{"compound": "CaPdSn", "space_group": "P4/nmm", "method": "r2SCAN", "formation energy [eV/atom]": -0.8}
{"compound": "Rb2LuGaBr6", "space_group": "R-3", "method": "LDA", "remark": "doubtful: it includes the strain energy of another functional's geometry", "formation energy [eV/atom]": -1.8}